{"compound": "CuHf2Ge(010) slab", "space_group": "P21/m", "system": "11.2 Å thick layer", "method": "HSE06", "remark": "doubtful: it includes the strain energy of another functional's geometry", "E_surf [J/m2]": 2.04}
{"compound": "Zr2ZnSi", "space_group": "Amm2", "system": "(010) surface, 7.6 Å film", "method": "PBEsol", "E_surf [J/m2]": 2.27}
{"compound": "Mo3W4Ta4(100) slab", "space_group": "C2/m", "system": "14.3 Å thick layer", "method": "HSE06", "remark": "doubtful: it includes the strain energy of another functional's geometry", "E_surf [J/m2]": 3.47}
{"compound": "AlIr8(001) slab", "space_group": "I4/mmm", "system": "7.7 Å thick layer", "method": "PET-OMat-S (machine-learned potential)", "E_surf [J/m2]": 2.61}
{"compound": "Pd3Ta(001) slab", "space_group": "Pmmn", "system": "4.8 Å thick layer", "method": "optB88-vdW", "remark": "doubtful: it includes the strain energy of another functional's geometry", "E_surf [J/m2]": 1.82}
{"compound": "GaIn2Te3(100) slab", "space_group": "C2/m", "system": "19.2 Å thick layer", "method": "PBEsol", "E_surf [J/m2]": 0.34}
{"compound": "MoTi2(001) slab", "space_group": "I4/mmm", "system": "9.4 Å thick layer", "method": "r²SCAN", "E_surf [J/m2]": 1.51}
{"compound": "Ir2Rh", "space_group": "P-3m1", "system": "(0001) surface, 19.8 Å film", "method": "LDA", "remark": "doubtful: it includes the strain energy of another functional's geometry", "E_surf [J/m2]": 2.85}